Simulation summary

AuZn$_{2}$Ga(110) surface (P4/mmm), 4.9 Å thick; PBEsol; N(E) within ~0.2 eV of E$_{F}$ 0.337 states/eV per atom
CaAu$_{2}$In (Fm-3m), $\mathrm{Hg_{Au}}$ defect, on 1 of 16 sublattice sites; LDA; N(E) within ~0.4 eV of E$_{F}$ 0.367 states/eV per atom
YRhAl4Ge2 (R-3m); HSE06; computed band gap E$_{g}$ 0.0 eV
famatinite-type Cu$_{3}$AsSe$_{4}$, $\mathrm{Fe_{As}}$ defect, on 1 of 4 sublattice sites; PBEsol; N(E) within ~0.4 eV of E$_{F}$ 0.456 states/eV per atom; spin polarization near the Fermi level 2.38 %; net magnetic moment of the simulation cell (spin only) 2.571 Bohr magnetons; largest single-site spin moment (m$_{max}$) 2.700 Bohr magnetons
Rb3OI (Pm-3m), Cl substituting for I, 1 in 7; HSE06; computed largest energy gap near the Fermi level 1.704 eV; computed gap between the highest occupied and lowest unoccupied levels 1.704 eV
Ir$_{2}$Co$_{3}$(110) surface (I4/mmm), 3.7 Å thick; PET-OMat-S (machine-learned potential); surface energy σ 2.6 J m-2
Zn$_{2}$GaNO$_{2}$ (Cmc2$_{1}$); PBEsol; shear sound speed (polycrystalline) 3.134 km s⁻¹; Θ$_{D}$ (elastic) 461.4 K
NbRhCo4 (F-43m), neutral Nb-on-Co antisite, 24-atom cell; r2SCAN; average outward displacement of the defect's nearest neighbors 0.063 Å; maximum displacement of a host atom from its unrelaxed position 0.105 Å
Ta$_{2}$AuAl(110) surface (P4/mmm), 4.0 Å thick; LDA; N(E) within ~0.2 eV of E$_{F}$ 0.731 states/eV per atom
YSI (Pmmn), isolated sheet, 2-layer; r²SCAN+D3(BJ) (remark: doubtful); average electron effective mass 0.59 m₀
YTaGe(100) surface (P4/nmm), 6.0 Å thick; PBEsol; N(E) within ~0.2 eV of E$_{F}$ 1.186 states/eV per atom
Cu$_{5}$O$_{8}$ (F-43m); PBEsol; length of lattice vector a 8.159 Å; density ρ 5.451 g/cm³; mean nearest-neighbor separation 1.918 Å; Cu–neighbour distance averaged over the 4 closest atoms 1.929 Å
MgSc2Ir, (110) film, about 9 Å thick (on the ordered crystal's own axes), with Rh for the outermost Ir; optB86b-vdW; WF 3.7 eV
V2AlC MAX phase (P63/mmc); HSE06; N(E) within ~0.4 eV of E$_{F}$ 0.404 states/eV per atom
Pd$_{5}$Si (Cmcm), $\mathrm{Al_{Si}}$ defect, on 1 of 6 sublattice sites; HSE06; substitution energy -0.4 eV
Zr$_{2}$Ni$_{2}$In(110) surface (Cmmm), 15.0 Å thick; r²SCAN+rVV10; surface energy σ 2.3 J m-2
Sc$_{3}$In$_{3}$Ga$_{2}$N$_{8}$ (P2/m), $\mathrm{Mg_{Ga}}$ defect (site 2 of 2), on 1 of 4 sublattice sites; HSE06 (remark: doubtful: the cell isn't fully relaxed); computed largest energy gap near the Fermi level 2.416 eV; computed gap between the highest occupied and lowest unoccupied levels 0.000 eV
CuHg$_{3}$Co$_{4}$S$_{8}$ (R-3m); PET-OMat-S (machine-learned potential); second-order elastic constant C$_{44}$ 10.10 GPa; maximum phonon frequency at Γ (simulation cell) 371.1 cm^-1; VRH Poisson's ratio 0.357; polycrystalline longitudinal elastic wave velocity v$_{l}$ 4.011 km s⁻¹; shear sound speed (polycrystalline) 1.889 km s⁻¹; Θ$_{D}$ (elastic) 241.3 K
Ni2SmSi2 (I4/mmm); r²SCAN+SOC; N(E) within ~0.2 eV of E$_{F}$ 0.974 states/eV per atom; largest single-site spin moment (m$_{max}$) 5.158 Bohr magnetons; magnitude of the largest atomic orbital magnetic moment 0.668 Bohr magnetons
Mn$_{2}$Al$_{3}$Si$_{2}$ (Cm); PBEsol+DMFT; long-time d-shell moment in the paramagnet (maximum over sites) 0.327 Bohr magnetons; largest instantaneous d-electron local moment 1.843 Bohr magnetons; quasi-particle mass in units of the bare band mass 1.329
HfAu$_{2}$ (I4/mmm), $\mathrm{V_{Hf}}$ (q = 0) defect, supercell of 27 atoms, under hafnium-rich conditions; MACE-MPA-0 (machine-learned potential); formation enthalpy 1.8 eV
Ti2C (I41/amd), V substituting for Ti, 1 in 16; r²SCAN+SOC; substitution energy 0.5 eV
CdC2O4 (P21/c), Si substituting for C, 1 in 8; HSE06; computed largest energy gap near the Fermi level 4.377 eV; computed gap between the highest occupied and lowest unoccupied levels 4.377 eV
Cu2Ru10Ir15Co9 (P31m), middle pair; r2SCAN; N(E) within ~0.4 eV of E$_{F}$ 0.960 states/eV per atom; spin polarization near the Fermi level -0.18 %; net magnetic moment of the simulation cell (spin only) 18.46 Bohr magnetons; largest single-site spin moment (m$_{max}$) 1.961 Bohr magnetons; defect–defect interaction energy (negative if attractive) 0.015 eV